ThLi<sub>2</sub>Br<sub>6</sub> (space group P-31m, no. 162), atomically thin sheet, number of layers: 1
functional: HSE06+D3(BJ)
remark: doubtful: the k-points may have missed a band edge, or a crossing of bands
calculated band gap: 5.60 eV